Simulation summary

Q: What does DFT (PBE) give for GeSi2C3 [P3m1]?
A: The V/N is 11.1 Å^3/atom.